Calculated properties

## tetragonal Ag2BeSiS4 (I-4), In_{Si} defect, 1 in 5
hybrid DFT (HSE06) results
remark: doubtful: it includes the strain energy of another functional's geometry
energy of substitution: 1.90 eV

## tetragonal Pt2CaGeSi (P4/nmm)
DFT (PBEsol) results
volume per atom: 17.8 Å³/atom

## orthorhombic Ge3O4 (Pbam), (0 1 0) surface plane, 8.4 Å film
r2SCAN+rVV10 results
surface energy γ: 0.60 J/m²

## hexagonal RuWHfC (P-6m2), Mo_{W} defect, 1 in 8
hybrid DFT (HSE06) results
density of states N(E) averaged over approximately E_F ± 0.4 eV: 0.405 states/eV per atom

## chalcopyrite copper thiogallate (I-42d), Ti_{Ga} defect, 25% Ti
PBEsol+U+SOC results
total magnetization of the cell: 1 μB
max. atomic spin moment m_s: 0.804 μB
maximum absolute site-resolved orbital moment m_orb: 0.027 μB

## MgSc5Se6 (C2/m)
PET-OMat-S (machine-learned potential) results
remark: without LO-TO splitting
maximum zone-center phonon frequency (no LO-TO splitting): 239 cm⁻¹

## monoclinic Zn7MgSSe7 (Cm)
MACE-MPA-0+D3(BJ) (machine-learned potential) results
K_0: 64 GPa

## monoclinic SnZrS3Se (C2/m), In_{Sn} defect (next to 4 S and 2 Se), 1 in 4
DFT-LDA results
remark: doubtful: it includes the strain energy of another functional's geometry
energy of substitution: 0.23 eV

## orthorhombic Cd3MgO4 (Cmmm), H_{i}× defect, 32-atom cell, from the pure elements
DFT (r2SCAN) results
defect formation energy: 1.12 eV

## trigonal ditantalum carbide (P-31m), (10-10) surface plane, 7.8 Å film
DFT (PBEsol) results
E_vac − E_F: 3.60 eV

## tetragonal CuPd2CoO (P4/mmm)
DFT (r2SCAN) results
remark: doubtful
volume per atom: 13.1 Å³/atom

## tetragonal AlGa4Ni5 (P4/mmm), (1 0 1) surface plane, 8.5 Å film
HSE12s results
calculated energy gap: 0.00 eV

## SrRuRhP2 (I-4m2), (100) surface, 7.9 Å film
DFT (PBEsol) results
E_vac − E_F: 4.31 eV

## ScNbPd6 (P4/mmm), neutral Nb-on-Sc antisite, 32-atom cell
DFT (PBEsol) results
density of states N(E) averaged over approximately E_F ± 0.4 eV: 0.747 states/eV per atom

## triclinic Mg4Si4SeO11 (P1), middle pair
DD-RSH-CAM results
calculated E_LUMO − E_HOMO: 5.268 eV

## cubic AlInScY (F-43m), (1 1 0) surface plane, 7.5 Å film
DFT (PBEsol) results
density of states N(E) averaged over approximately E_F ± 0.2 eV: 1.169 states/eV per atom

## triclinic Au3AgRb2Cs2S2Se2 (P1)
DFT (r2SCAN) results
volume per atom: 37.3 Å³/atom

## PtSeTe (P3m1), (11-20) surface, 7.9 Å film
r2SCAN+SOC results
density of states N(E) averaged over approximately E_F ± 0.2 eV: 0.606 states/eV per atom

## orthorhombic CuTiB (Cmcm), (0 0 1) surface plane, 6.0 Å film
DFT (r2SCAN) results
E_vac − E_F: 4.13 eV

## monoclinic CsAsH (C2/m)
DFT-LDA results
remark: doubtful: the gap is so narrow that the bands may be inverted
average electron effective mass: 0.39 m₀

## Sc3Pd2Al2Ga2 (Pm)
DFT (r2SCAN) results
average distance d_avg from Al to the 4 nearest atoms: 2.590 angstrom

## tetragonal NiMgN (P4/mmm), (1 1 0) surface plane, 8.8 Å film
DFT (r2SCAN) results
remark: doubtful
surface energy γ: 0.90 J/m²

## orthorhombic Cu3CaO4 (Cmmm), K_{Ca} defect, 1 in 4
DFT (r2SCAN) results
density of states N(E) averaged over approximately E_F ± 0.4 eV: 0.199 states/eV per atom
spin polarisation in the vicinity of the Fermi level: 4.25 %
total magnetization of the cell: 1.469 μB
max. atomic spin moment m_s: 0.540 μB

## triclinic GeCr2VSe2S4 (P1)
DFT (PBEsol) results
heat of formation: -0.57 eV atom⁻¹